| compound | system | functional | remark | result |
|---|---|---|---|---|
| substitutional iridium on an tantalum site in a-Ta39Al14N47 | site-averaged | PBEsol on r2SCAN geometries | not checked against measurements; a learned potential made the glass; some hops don't start from their lowest state; sites were chosen for an easy hop of the host's atom | binding energy to a neighbouring Ta vacancy (positive if they attract) -0.45 eV; barrier to hop into a neighbouring Ta vacancy 1.40 eV; activation energy of the vacancy hop relative to Ta's own (barrier difference less binding) 0.06 eV |
| substitutional palladium on an tantalum site in a-TaN | site-averaged | RPBE on r2SCAN geometries | not checked against measurements; a learned potential made the glass; some hops differ from the host atom's; only 2 sites gave a value; sites were chosen for an easy hop of the host's atom | binding energy to a neighbouring Ta vacancy (positive if they attract) 0.36 eV |
| substitutional ruthenium on an tantalum site in a-Cu50Ta50 | site-averaged | RPBE on r2SCAN geometries | not checked against measurements; a learned potential made the glass; only 2 sites gave a value; sites were chosen for an easy hop of the host's atom | binding energy to a neighbouring Ta vacancy (positive if they attract) -0.39 eV; barrier to hop into a neighbouring Ta vacancy 0.86 eV |
| substitutional iridium on an tantalum site in a-Ta4N | site-averaged | PBEsol on r2SCAN geometries | not checked against measurements; a learned potential made the glass; sites were chosen for an easy hop of the host's atom | binding energy to a neighbouring Ta vacancy (positive if they attract) -0.07 eV; barrier to hop into a neighbouring Ta vacancy 1.83 eV; activation energy of the vacancy hop relative to Ta's own (barrier difference less binding) 1.04 eV |
| substitutional rhodium on an tantalum site in a-Ta39Al14N47 | site-averaged | PBEsol on r2SCAN geometries | not checked against measurements; a learned potential made the glass; some hops don't start from their lowest state; only 2 sites gave a value; sites were chosen for an easy hop of the host's atom | binding energy to a neighbouring Ta vacancy (positive if they attract) -0.87 eV; activation energy of the vacancy hop relative to Ta's own (barrier difference less binding) 0.90 eV |
| Rh on Ta's site in amorphous Ta4N5 | mean over sites | r²SCAN | not checked against measurements; a learned potential made the glass; some hops differ from the host atom's; sites were chosen for an easy hop of the host's atom | binding energy to a neighbouring Ta vacancy (positive if they attract) -0.73 eV; activation energy of the vacancy hop relative to Ta's own (barrier difference less binding) 0.42 eV |
| substitutional palladium on an tantalum site in a-Ta2N | site-averaged | RPBE on r2SCAN geometries | not checked against measurements; a learned potential made the glass; some hops differ from the host atom's; only 1 site gave a value; sites were chosen for an easy hop of the host's atom | binding energy to a neighbouring Ta vacancy (positive if they attract) 0.21 eV; activation energy of the vacancy hop relative to Ta's own (barrier difference less binding) -0.63 eV |
| substitutional molybdenum on an tantalum site in a-Ta2N | site-averaged | RPBE on r2SCAN geometries | not checked against measurements; a learned potential made the glass; sites were chosen for an easy hop of the host's atom | binding energy to a neighbouring Ta vacancy (positive if they attract) -0.14 eV; barrier to hop into a neighbouring Ta vacancy 0.47 eV; activation energy of the vacancy hop relative to Ta's own (barrier difference less binding) -0.06 eV |
| substitutional aluminum on an tantalum site in a-Ta36Si14N50 | site-averaged | r²SCAN | not checked against measurements; a learned potential made the glass; some hops don't start from their lowest state; only 1 site gave a value; sites were chosen for an easy hop of the host's atom | binding energy to a neighbouring Ta vacancy (positive if they attract) -0.48 eV; barrier to hop into a neighbouring Ta vacancy 0.19 eV; activation energy of the vacancy hop relative to Ta's own (barrier difference less binding) -0.34 eV |
| substitutional phosphorus on an tantalum site in a-Ta2N | site-averaged | RPBE on r2SCAN geometries | not checked against measurements; a learned potential made the glass; some hops differ from the host atom's; only 1 site gave a value; sites were chosen for an easy hop of the host's atom | binding energy to a neighbouring Ta vacancy (positive if they attract) 0.68 eV; activation energy of the vacancy hop relative to Ta's own (barrier difference less binding) -0.99 eV |
| substitutional indium on an tantalum site in a-Ta2N | site-averaged | PBEsol on r2SCAN geometries | not checked against measurements; a learned potential made the glass; only 1 site gave a value; sites were chosen for an easy hop of the host's atom | binding energy to a neighbouring Ta vacancy (positive if they attract) 0.92 eV |
| substitutional silver on an tantalum site in a-TaC | site-averaged | RPBE on r2SCAN geometries | not checked against measurements; a learned potential made the glass; some hops differ from the host atom's; some hops don't start from their lowest state; sites were chosen for an easy hop of the host's atom | binding energy to a neighbouring Ta vacancy (positive if they attract) 0.31 eV |